We ran HSE on Ge_3≡Ge• with added OH near the interface of GeO2 on Ge(001) (1.5 Å deep in Ge, measured from interface 2) (remark: one site in one model; the site was built around H, so may be tight; a lower structure may be missing; not checked against measurements) and found that its ΔE_pass vs. O2 and H2 molecules, Fermi level at the Ge midgap (exothermic < 0) is -2.94 eV and its ΔE_rxn for passivation (H2O in, 1/2 H2 out, E_F at Ge midgap, neg. = exothermic) is -0.32 eV.